First-principles data

Crystal  Symmetry  Method  Remark  Formation energy referenced to the R3m phases of WNbV2C3 and WNbCr2C3 [meV per atom]
CrV3Nb2W2C6  Pm  HSE06  doubtful: the cells may be in different spin or electronic states, so their differences needn't come from the stated change  18.62